MAX-phase Ti2GaN(10-12) surface | DFT-r2SCAN | specific surface energy: 2.1 J/m²
IrCu3 (Pnma), (100) surface | DFT-r2SCAN | E_vac − E_F: 4.9 eV
YMoFe11 (Imm2) | DFT-r2SCAN | K_0: 146 GPa
Li2PdGa (F-43m) | r2SCAN+rVV10 | formation energy from the elements: -0.5 eV per atom